Computed values

* dissociation of adsorbed MoO(OH) into adsorbed MoO2 and H on Mo/Si-terminated tetragonal MoSi2(110): harmonic transition-state theory on r2SCAN+rVV10//rev-vdW-DF2 (remark: the same calculation in rev-vdW-DF2 missed its lab check on barriers) log10 k_fwd (s⁻¹) at 200 °C 4.0, log10 k_fwd (s⁻¹) at 300 °C 5.4, log10 k_fwd (s⁻¹) at 400 °C 6.4, 300 °C reverse rate constant per site at unit coverages, log10(k/s⁻¹) 4.0
* the reaction Al(N(CH3)2)F* → Al(N(CH3)2)* + F* on Al/Rh-terminated RhAl(110): harmonic transition-state theory on RPBE//rev-vdW-DF2 log10 k_fwd (s⁻¹) at 200 °C 5.1, log10 k_fwd (s⁻¹) at 300 °C 6.7, log10 k_fwd (s⁻¹) at 400 °C 7.7, 300 °C reverse rate constant per site at unit coverages, log10(k/s⁻¹) 10.8
* reaction Co(CH2CHCH2)* → Co* + CH2CHCH2* on Al/Co-terminated CoAl(110): harmonic transition-state theory on RPBE//rev-vdW-DF2 (remark: the program warned about an electronic state; the saddle has no imaginary mode on a rigid slab) log10 k_fwd (s⁻¹) at 200 °C 1.8, log10 k_fwd (s⁻¹) at 300 °C 3.6, log10 k_fwd (s⁻¹) at 400 °C 4.8
* CH2CH* → CH2* + CH* on Mo(111): harmonic transition-state theory on optB88-vdW//rev-vdW-DF2 (remark: the same calculation in rev-vdW-DF2 missed its lab check on barriers) log10 k_fwd (s⁻¹) at 200 °C 6.2, log10 k_fwd (s⁻¹) at 300 °C 7.4, log10 k_fwd (s⁻¹) at 400 °C 8.3, 300 °C reverse rate constant per site at unit coverages, log10(k/s⁻¹) 4.5